Simulation summary

platinum silicide (space group Pnma), on the lattice of NiSi by DFT (PBEsol) → mean NN distance 2.302 angstrom, average Pt-site bond length (10 nearest neighbors) 2.466 angstrom
ordered Ge0.875Si0.125 (space group Amm2), +6.75% shear strain between [001] and [100] by DFT (PBE) → mean NN distance 2.443 angstrom, min. Si–1NN distance 2.422 angstrom, longest Si bond length in the first coordination shell 2.503 angstrom